| formula | system | theory | remark | segregation energy from a substitutional site in bulk NiAl (negative if bound) [eV] |
|---|---|---|---|---|
| Co substituting for Ni at the Σ3 (111)[1-10] symmetric tilt grain boundary in CsCl-type NiAl | substituting for Ni 1.2 Å from the boundary plane, one solute atom per 0.57 nm² | DFT-r2SCAN | not checked against measurements | 0.27 |